DFT results

Nb2V4O9 (P-3c1), transition: Néel by HSE06 fit to orders, Monte Carlo => Néel temperature from HSE06 energy mapping 571 K
CaCuO2 (P4/mmm), transition: Néel by HSE06 fit to orders, Monte Carlo => Néel temperature from HSE06 energy mapping 311 K